Simulation summary

Q: What does DFT-PBEsol give for monoclinic In$_2$GeSiO$_7$ (Cm) (+1.5% uniaxial strain along [100], other dimensions held)?
A: The energy relative to the unstrained structure is 1.329 meV/atom and the uniaxial stress σ (positive in tension) is 2.769 GPa.

Q: What does Stillinger-Weber (force field) give for monoclinic Cd$_6$S$_3$Se$_2$Te (Cm) (+0.5% uniaxial strain along [100])?
A: The energy relative to the unstrained structure is 0.188 meV/atom and the uniaxial stress σ (positive in tension) is 0.426 GPa.

Task: estimate the PET-OMAD-S (machine-learned potential) result for monoclinic SnGeSiN$_4$ (Pm) (+4.5% biaxial strain in the (100) plane).
Answer: energy relative to the unstrained structure 43.45 meV/atom and half-trace of the in-plane stress tensor (compression negative) 11.55 GPa

Task: estimate the PET-OMAD-S (machine-learned potential) result for LaAgPbSb (P4/nmm) (+4.5% biaxial strain in the (110) plane, other dimensions held).
Answer: energy relative to the unstrained structure 37.57 meV/atom and half-trace of the in-plane stress tensor (compression negative) 4.596 GPa

Q: What does DFT-PBEsol give for monoclinic SrBaSb$_4$O$_{12}$ (P2/m) (+2.25% uniaxial strain along [100], other dimensions held) (remark: doubtful)?
A: The energy relative to the unstrained structure is 4.675 meV/atom.

Task: estimate the PET-OMat-S (machine-learned potential) result for K2NiF4-type distrontium titanate (+1% uniaxial strain along [100]).
Answer: energy relative to the unstrained structure 0.817 meV/atom and uniaxial stress σ (positive in tension) 1.882 GPa

Task: estimate the DFT (LDA) result for SnSi2O6 (C2) (+2% uniaxial strain along [100]).
Answer: energy relative to the unstrained structure 0.523 meV/atom and uniaxial stress σ (positive in tension) 0.709 GPa

Task: estimate the DFT-PBE result for orthorhombic NbScN$_2$O (Cmmm) (+2% uniaxial strain along [010]).
Answer: energy relative to the unstrained structure 3.140 meV/atom and uniaxial stress σ (positive in tension) 3.199 GPa